Calculated properties

Compound & Space group & Functional & Result \\
\hline
NbCrMnAl & F$\bar{4}$3m, no. 216 & r²SCAN & bulk over shear modulus 1.63; longitudinal sound speed 6.87 km/s; transverse sound speed 3.99 km/s; mean sound speed 4.43 km/s; Debye temperature 548 K; minimum lattice thermal conductivity 1.4 W/(m K) \\
RbAgFeBr$_5$ & C2/c, no. 15 & r²SCAN+U+rVV10 & largest spin moment within a sphere 3.87 μB \\
PuPd6Hg & P4/mmm & r²SCAN & energy of formation -0.47 eV/atom \\
La$_2$Y$_2$Co & C2/m, no. 12 & r²SCAN & bulk modulus 32 GPa \\
CuFeI$_2$Cl$_2$ & P1, no. 1 & r²SCAN+U+rVV10 & electron mass (at 10° from a) 7.5 m_e; electron mass (at 17° from [111]) 37 m_e \\
GaTaSe$_2$ & P$\bar{6}$m2, no. 187 & r²SCAN & absorption of a small sphere in water (400 to 700 nm) 15 μm²/μm³; absorption of a small sphere in water (700 to 1350 nm) 11 μm²/μm³ \\
TlSrLaCl$_6$ & P$\bar{3}$1c, no. 163 & r²SCAN+rVV10 & field gradient Vzz (Tl) 3.52 ×10²¹ V/m²; field gradient's asymmetry (Tl) 0.00; field gradient Vzz (Sr) 2.16 ×10²¹ V/m²; field gradient's asymmetry (Sr) 0.00; quadrupole coupling size (Sr) 15.9 MHz; highest NQR line (Sr) 2.65 MHz \\
La2Mn3Ge5 & Ibam & r²SCAN & mean Bader charge (La) 1.46 e; mean Bader charge (Mn) 0.41 e; mean Bader charge (Ge) -0.83 e \\